First-principles data

* LiAg₃Br₄ (Pm-3m): r2SCAN+rVV10 crystal density 5.82 g/cm^3, energy above the convex hull of competing phases 16 meV per atom, cohesive energy (E_coh) 2.88 eV per atom
* SrLaOs₂N₄ (I4/mmm): r2SCAN crystal density 9.58 g/cm^3, cohesive energy (E_coh) 5.86 eV per atom, electronic DOS g(E_F) 0.272 per eV per atom
* RbCdAs₃O₆ (Ama2): r2SCAN crystal density 4.30 g/cm^3, energy above the convex hull of competing phases 41 meV per atom, cohesive energy (E_coh) 3.89 eV per atom
* tetradymite-type Hf₂PTe₂: r2SCAN+rVV10 crystal density 8.64 g/cm^3, energy above the convex hull of competing phases -7 meV per atom, cohesive energy (E_coh) 5.56 eV per atom, electronic DOS g(E_F) 0.29 per eV per atom
* La2OsI2 (R-3m): vdW-DF3-opt2 crystal density 7.01 g/cm^3, energy above the convex hull of competing phases 207 meV per atom
* rubidium niobate (RbNbO₃) (R3m): r2SCAN+rVV10 crystal density 5.57 g/cm^3, cohesive energy (E_coh) 5.99 eV per atom
* Na₅InO₄ (Pmmn): r2SCAN crystal density 3.21 g/cm^3, energy above the convex hull of competing phases 6 meV per atom, cohesive energy (E_coh) 3.48 eV per atom
* YBr₄O(ClO₂) (Pc): r2SCAN+rVV10 crystal density 3.94 g/cm^3, cohesive energy (E_coh) 3.17 eV per atom